{"compound": "amorphous InGaZnO4", "system": "O atom (bonded to 1 In and 2 Zn; 3.14 Å from the defect) at an O vacancy (charge +2; the missing O was bonded to 2 In, 1 Ga and 1 Zn; nearest metals In at 2.3 Å, In at 2.3 Å, Zn at 2.5 Å, Ga at 2.9 Å and Ga at 3.2 Å)", "method": "LAK on r2SCAN geometries", "remark": "such values missed their lab check; a learned potential made the glass", "NQCC C_Q for ¹⁷O [MHz]": 4.81}